Σ = 5 (210) symmetric tilt boundary about [001] in fcc copper decorated with substitutional silicon, one Si atom per 0.14 nm² of boundary, pulled along its normal at 0 K with the lateral lattice held, 30-site bicrystal 3.6 Å across at its narrowest with boundaries 12 Å apart, strain counted from the clean bicrystal's length, tension positive by RPBE => normal stress (at 0% strain) 1.7 GPa, normal stress (at 3% strain) 5.9 GPa, normal stress (at 6% strain) 9.3 GPa